Simulation summary

* tetragonal Cu9Zn2Ge (space group P4/mmm), Al_Zn, on 1 of 8 sublattice sites: SG4 (remark: doubtful: it includes the strain energy of another functional's geometry) energy of substitution -0.5 eV
* CaMoO4 (space group C2/c), Sc substituting for Mo, 1 in 4: DFT-r2SCAN energy of substitution 4.3 eV
* monoclinic In6N3PAs2 (space group Cm), C_N (site 2 of 3), on 1 of 9 sublattice sites: DFT-HSE06 (remark: doubtful) energy of substitution 1.9 eV
* h-TiAl2, Mo_Al (site 1 of 3), on 1 of 24 sublattice sites: r²SCAN+rVV10 energy of substitution 0.7 eV
* body-centered cubic Au, Zr_Au, on 1 of 32 sublattice sites: DFT-HSE06 (remark: doubtful: it includes the strain energy of another functional's geometry) energy of substitution -1.8 eV
* orthorhombic In2SnTeO8 (space group Cmmm), Sb_Sn, on 1 of 4 sublattice sites: DFT-HSE06 (remark: doubtful: it includes the strain energy of another functional's geometry) energy of substitution 1.5 eV
* ScAsS3 (space group Pnma), Sn substituting for As, 1 in 8: HSE06+D3(BJ) (remark: doubtful: it includes the strain energy of another functional's geometry) energy of substitution -0.4 eV
* triclinic Sn3S3Se2Te (space group P1), Sb_Te, on 1 of 4 sublattice sites: SG4 (remark: doubtful: it includes the strain energy of another functional's geometry) energy of substitution 0.5 eV
* orthorhombic black P, Br_P, on 1 of 24 sublattice sites: DFT-r2SCAN (remark: doubtful: it includes the strain energy of another functional's geometry) energy of substitution 2.3 eV
* trigonal Hf2ZrC2N (space group P3m1), Mo_Hf (next to 3 C and 3 N), on 1 of 8 sublattice sites: DFT (LDA) (remark: doubtful: it includes the strain energy of another functional's geometry) energy of substitution 2.8 eV
* tetragonal NiCu2Al (space group P4/mmm), Ge_Al, on 1 of 8 sublattice sites: PET-OMat-S (machine-learned potential) energy of substitution 0.9 eV
* YRu3AlSn (space group P-6m2), Ga substituting for Al, 1 in 6: DFT-HSE06 (remark: doubtful: it includes the strain energy of another functional's geometry) energy of substitution 0.3 eV
* hexagonal LaIr3Ni2 (space group P6/mmm), Co_Ni, on 1 of 12 sublattice sites: DFT-PBEsol energy of substitution 0.4 eV
* monoclinic Mg3Cu8In (space group Cm), Mn_Cu (site 1 of 4), on 1 of 24 sublattice sites: DFT-HSE06 (remark: doubtful: it includes the strain energy of another functional's geometry) energy of substitution 0.3 eV
* cubic Sc2Ni (space group Fd-3m), Fe_Ni, on 1 of 8 sublattice sites: DFT-r2SCAN energy of substitution 1.5 eV
* SrCa3Cu4 (space group P3m1), Ni substituting for Cu (site 2 of 4), 1 in 16: DFT-HSE06 (remark: doubtful: it includes the strain energy of another functional's geometry) energy of substitution 0.0 eV
* tetragonal ScFe2Al4 (space group I4/mmm), Ge_Al, on 1 of 16 sublattice sites: DFT-HSE06 energy of substitution 0.1 eV
* HfPd2Te6 (space group P-3m1), Mo substituting for Pd, 1 in 8: PET-MAD-S 1.6 (machine-learned potential) (remark: doubtful: it includes the strain energy of another functional's geometry) energy of substitution 1.1 eV
* orthorhombic CaScNi2Al4 (space group Amm2), Cd_Ca, on 1 of 4 sublattice sites: DFT (LDA) (remark: doubtful: it includes the strain energy of another functional's geometry) energy of substitution 0.8 eV
* orthorhombic La2ScZn3Ga4 (space group C222), Au_Zn (4-fold site), on 1 of 9 sublattice sites: r²SCAN+SOC (remark: doubtful: it includes the strain energy of another functional's geometry) energy of substitution -0.8 eV
* 6H-Ba4Ta2O9 (space group P6_3/m), Bi_Ba (site 3 of 3), on 1 of 8 sublattice sites: DFT-r2SCAN energy of substitution 5.7 eV
* tetragonal ScV3Ru4 (space group P4/mmm), Mn_V (site 2 of 3), on 1 of 12 sublattice sites: DFT-r2SCAN (remark: doubtful: the cells may be in different spin or electronic states, so their differences needn't come from the stated change) energy of substitution -0.8 eV
* TiPtCu4 (space group F-43m), Hf substituting for Ti, 1 in 4: DFT-HSE06 energy of substitution -0.8 eV
* trigonal ordered TaWS0.5Se3.5 (space group P3m1), Bi_Se (site 3 of 7), on 1 of 21 sublattice sites: r²SCAN+D3(BJ) energy of substitution 2.6 eV
* monoclinic ordered Mg0.125Zn0.875S0.625Te0.375 (space group Cm), Hg_Zn (site 4 of 7), on 1 of 14 sublattice sites: r²SCAN+SOC energy of substitution 1.4 eV
* CaGeO3 perovskite (space group Pnma), Sr substituting for Ca, 1 in 8: DFT-r2SCAN energy of substitution 0.4 eV
* chalcopyrite CuAlTe2, Ge_Te, on 1 of 16 sublattice sites: rev-vdW-DF2 (remark: doubtful: it includes the strain energy of another functional's geometry) energy of substitution 1.8 eV
* monoclinic In3N2P (space group Cc), As_P, on 1 of 6 sublattice sites: r²SCAN+D3(BJ)-ATM (remark: doubtful: it includes the strain energy of another functional's geometry) energy of substitution 0.2 eV
* tetragonal Zr2Pd9Zn (space group P4/mmm), Sc_Zr, on 1 of 4 sublattice sites: PET-OMAD-S (machine-learned potential) energy of substitution 0.1 eV
* Pd4Ag (space group C2/m), Li substituting for Pd (next to 4 Ag and 8 Pd), 1 in 28: r²SCAN+D3(BJ) (remark: doubtful: it includes the strain energy of another functional's geometry) energy of substitution -1.0 eV
* monoclinic ordered In0.125Ga0.875P0.625As0.375 (space group Pm), Si_Ga (site 2 of 7), on 1 of 28 sublattice sites: DFT-HSE06 (remark: doubtful: it includes the strain energy of another functional's geometry) energy of substitution 1.9 eV
* monoclinic HgZn2Se3 (space group Cc), As_Se (site 2 of 3), on 1 of 18 sublattice sites: r²SCAN+SOC (remark: doubtful: it includes the strain energy of another functional's geometry) energy of substitution 1.8 eV